Ca1 Na1 Sb1 Te3 (space group R3c, No. 161) | r²SCAN | theoretical E_gap: 1.18 eV
As2 Nb1 Ti3 (space group Immm, No. 71) | r²SCAN | mean atomic volume: 16.4 A^3/atom
lithium metatitanate (space group C2/c, No. 15) | r2SCAN+U | heat of formation: -2.87 eV per atom [expt.: Li2TiO3 (A): formation enthalpy -1670.7 kJ/mol (298 K)]
Na6CdO4 (space group P63mc) | r²SCAN | magnetic moment per atom: 0.00 μ_B/atom
TaNbNF7 (space group Ima2) | r2SCAN+rVV10 | heat of formation: -3.04 eV per atom
Ba4 O12 P3 Zn1 (space group P-3m1, No. 164) | r²SCAN | theoretical E_gap: 3.61 eV
Li5Sc2TaO8 (space group C2) | DD-r2SCANH with spin-orbit coupling | DD-r2SCANH minimum direct gap minus fundamental gap: 0.24 eV
Ac1 P12 Ru4 (space group Im-3, No. 204) | r²SCAN | heat of formation: -0.76 eV per atom
Cs1 F6 Ir1 (space group R-3, No. 148) | r²SCAN | maximum magnetic moment on an individual atom: 0.91 μ_B | magnetic polarization J: 0.00 T
germanium(II) chloride (space group C2/c, No. 15) | HSE06 | theoretical E_gap: 2.91 eV
Ca2 N1 Zn1 (space group Cmcm, No. 63) | r2SCAN+rVV10 | heat of formation: -0.68 eV per atom
LaSI (space group Pmmn) | HSE06 | theoretical minimum direct energy gap: 3.81 eV
alpha-ruthenium tetraphosphide (space group P21/c, No. 14) | r²SCAN | static relative permittivity: 19.8
KTl4S2I (space group I4/mcm) | r2SCAN+rVV10 | mean atomic volume: 30.3 A^3/atom
Ag1 Br6 In1 Mg1 (space group P312, No. 149) | r²SCAN | hole effective mass in the heaviest direction: 1.78 mₑ | energy separation between the highest and second-highest valence bands at the VBM k-point: 0.39 eV | minimum CB to CB+1 separation ΔE_min around the CBM: 2.18 eV | minimum splitting between the top two valence bands near the VBM: 0.00 eV | r2SCAN hole effective mass averaged in the layer plane: 1.78 mₑ
Li1 P5 (space group Cmc21, No. 36) | r²SCAN | ρ: 2.08 g/cc | cohesive energy of the solid: 3.29 eV per atom
In1 Pd5 Se1 (space group P4/mmm, No. 123) | r²SCAN | mean atomic volume: 16.5 A^3/atom
As1 Bi1 Ca6 N2 (space group P4/mmm, No. 123) | r2SCAN+rVV10 | mean atomic volume: 22.0 A^3/atom
B1 Ga1 O4 Pb1 (space group Pnma, No. 62) | r²SCAN | magnetic moment per atom: 0.00 μ_B/atom
C2 K2 N7 Na3 (space group P1, No. 1) | r²SCAN | heat of formation: -0.42 eV per atom
Cs3 In1 P2 (space group Ibam, No. 72) | HSE06 | theoretical minimum direct energy gap: 1.46 eV
TaCoSi (space group P-62m) | r2SCAN+rVV10 | mean atomic volume: 13.1 A^3/atom
Ca2 H2 Te3 (space group C2/m, No. 12), spin polarization neglected | r2SCAN+rVV10 | ρ: 4.08 g/cc | cohesive energy of the solid: 3.27 eV per atom
Ac1 K1 Nb2 O6 (space group P4/mmm, No. 123) | r²SCAN | heat of formation: -3.01 eV per atom